- surface-fluorinated (1̄11)-oriented monoclinic HfO₂ (fluorine areal density 18.3 nm⁻²), surface F atom (bonded to 2 Hf, and to Zr of the adsorbate; 0.4 Å below the adsorbate-free surface's top heavy atom; F-Hf 2.13 to 2.18 Å, F-adsorbate Zr 2.26 Å) beside intact adsorbed Zr(NMe2)4, surface concentration Γ = 0.76 nm⁻²: PBEsol ΔSCF on r2SCAN+rVV10 geometries (remark: its lab check passed, but had no case like this; the surface is metastable, as it has a lower form; a bond of the surface opens) F 1s binding energy (referenced to the vacuum level of the adsorbate-free surface, calibrated to one measured line) 693.14 eV
- a-Si₃N₄ with 4.3 NH₂/nm² and 4.3 NH/nm², F atom (in a molecule with no bond to the surface; bonded to C; one of 6 alike) of intact adsorbed hexafluoroacetylacetone (enol), surface concentration Γ = 0.86 nm⁻²: PBEsol ΔSCF on r2SCAN+rVV10 geometries (remark: its lab check passed, but had no case like this; one small patch, and a learned potential made the glass; the surface is metastable, as it has a lower form; at best metastable, as a reacted form is lower; less sure, as electrons probably drifted into a level that the hole pulls down) F 1s binding energy (referenced to the vacuum level of the adsorbate-free surface, calibrated to one measured line) 692.74 eV